First-principles data

bare TiN(100) surface, reaction MoO2Cl2 → MoO2Cl* + Cl* at a full inhibitor layer of 1,2-ethanedithiol (bound by ethanedithiol → C2H5S2* + ½ H2; 3.4 per nm²), 1.78 nm² supercell / r2SCAN+rVV10 (remark: not checked against measurements; from a constrained structure, not a true saddle; the inhibitors move aside, over an unknown barrier; the reference layer relaxed to a lower form) / energy of the transition state with respect to the separated reactants -1.52 eV / transition-state energy relative to the adsorbed state 0.75 eV / shift of the transition-state energy by the inhibitor, inhibited less uninhibited surface, each at its best site 2.43 eV
clean (110) facet of W, reaction [C2H3O2]* + MoO2(acac)2 → acac* + [C2H3O2]MoO2(acac)* (MoO2(acac)2 = bis(acetylacetonato)dioxomolybdenum) at a full inhibitor layer of acetic acid (bound by AcOH → C2H3O2* + ½ H2; 7.4 per nm²), less one molecule per cell,, 1.48 nm² supercell / rev-vdW-DF2//r2SCAN+rVV10 (remark: not checked against measurements; from a constrained structure, not a true saddle; its electronic state is in doubt) / energy of the transition state with respect to the separated reactants 6.15 eV / transition-state energy relative to the adsorbed state 6.78 eV
amorphous HfO2 with 6.7 OH per nm², reaction [C6H6N]* + HfCpCl3 → Cl* + [C6H6N]Hf(C5H5)Cl2 (HfCpCl3 = trichloro(cyclopentadienyl)hafnium) at a full inhibitor layer of aniline (bound by aniline + OH* → C6H6N* + H2O; 4.2 per nm²), 1.19 nm² cell / ωB97M-V//r2SCAN+rVV10 (remark: not checked against measurements; one patch of a glass that a learned potential made) / energy of the transition state with respect to the separated reactants 0.43 eV / transition-state energy relative to the adsorbed state 1.12 eV / reaction energy from the separated reactants to the adsorbed products -0.88 eV / ΔE_r for non-interacting reactants going to non-interacting products 0.11 eV
dehydrated amorphous SiO₂ with 1.4 free OH groups per nm² and strained, exposed Si atoms, reaction Ru(EtCp)2 → RuC14H17* + H* (Ru(EtCp)2 = bis(ethylcyclopentadienyl)ruthenium) at a full inhibitor layer of aniline (bound by aniline → C6H6N* + H*; 1.4 per nm²), 1.45 nm² supercell / optB88-vdW//r2SCAN+rVV10 (remark: not checked against measurements; one patch of a glass that a learned potential made; the slab has a lower form) / energy of the transition state with respect to the separated reactants 1.13 eV / transition-state energy relative to the adsorbed state 2.35 eV / reaction energy from the separated reactants to the adsorbed products 0.12 eV
clean (111) facet of Cu, reaction [C6H6N]* + Ru(EtCp)2 → EtCp* + [C6H6N]Ru(EtCp) (Ru(EtCp)2 = bis(ethylcyclopentadienyl)ruthenium) at a full inhibitor layer of aniline (bound by aniline → C6H6N* + ½ H2; 5.4 per nm²), less one molecule per cell,, 1.48 nm² supercell / r2SCAN+rVV10 (remark: not checked against measurements; a higher saddle may lie on the way; a surface atom is drawn up, over an unknown barrier; an inhibitor lifts off the surface, over an unknown barrier; from a constrained structure, not a true saddle; the products lie above the transition state) / energy of the transition state with respect to the separated reactants 3.40 eV
clean (0001) facet of Ru, reaction [C6H4FN]H* + Ru(EtCp)2 → [C6H4FN]Ru(EtCp)* + EtCpH (Ru(EtCp)2 = bis(ethylcyclopentadienyl)ruthenium) at a full inhibitor layer of FC6H4NH2 (bound by FC6H4NH2 → C6H5NF* + ½ H2; 2.5 per nm²), 1.57 nm² supercell / optB88-vdW//r2SCAN+rVV10 (remark: not checked against measurements) / energy of the transition state with respect to the separated reactants 1.57 eV / transition-state energy relative to the adsorbed state 2.57 eV / reaction energy from the separated reactants to the adsorbed products 0.91 eV / ΔE_r for non-interacting reactants going to non-interacting products 0.45 eV
Mo(110), with half a layer of O in threefold hollows (2×1), reaction [C6H6N]* + HfCl4 → Cl* + [C6H6N]HfCl3* at a full inhibitor layer of aniline (bound by aniline → C6H6N* + ½ H2; 3.9 per nm²), less one molecule per cell,, 1.82 nm² cell / r2SCAN+rVV10 (remark: not checked against measurements; the top may be a constrained point on the way into the layer) / energy of the transition state with respect to the separated reactants -0.02 eV
model ruthenium native oxide, disordered RuO₂ on Ru(0001), OH density 3.8 per nm², reaction HfCp(OMe)3 → Hf(C5H5)(OMe)2* + OMe* (HfCp(OMe)3 = (cyclopentadienyl)trimethoxohafnium), 1.57 nm² supercell / RPBE//r2SCAN+rVV10 (remark: r2SCAN+rVV10 missed its lab check on barriers; its electronic state is in doubt; one patch of a glass that a learned potential made; the saddle may be that of another motion) / energy of the transition state with respect to the separated reactants 2.10 eV
bare cubic TaN(100), distorted, reaction HfCl4 → HfCl3* + Cl* at a full inhibitor layer of acetic acid (bound by AcOH → C2H3O2* + ½ H2; 5.2 per nm²), 1.54 nm² supercell / optB88-vdW//r2SCAN+rVV10 (remark: not checked against measurements; the ideal slab's distortion is peculiar to this cell) / energy of the transition state with respect to the separated reactants 1.32 eV / reaction energy from the separated reactants to the adsorbed products 1.22 eV
OH-covered wurtzite CoO(0001) (5.7 bridging OH/nm²) as a model for the native oxide on Co, reaction [C2H5O]* + Ru(tmm)(CO)3 → [C2H5O]Ru(tmm)(CO)2* + CO (Ru(tmm)(CO)3 = tricarbonyl(trimethylenemethane)ruthenium) at a full inhibitor layer of ethanol (bound by EtOH + OH* → C2H5O* + H2O; 5.7 per nm²), less one molecule per cell,, 1.40 nm² supercell / r2SCAN+rVV10 (remark: not checked against measurements; from a constrained structure, not a true saddle; other bonds change too) / energy of the transition state with respect to the separated reactants 2.63 eV / transition-state energy relative to the adsorbed state 3.04 eV
clean (111) facet of Pt, reaction Ru(acac)2(CO)2 → Ru(acac)2(CO)* + CO* (Ru(acac)2(CO)2 = bis(acetylacetonato)dicarbonylruthenium), 1.67 nm² supercell / RPBE//r2SCAN+rVV10 (remark: r2SCAN+rVV10 missed its lab check on barriers; its electronic state is in doubt) / energy of the transition state with respect to the separated reactants 1.65 eV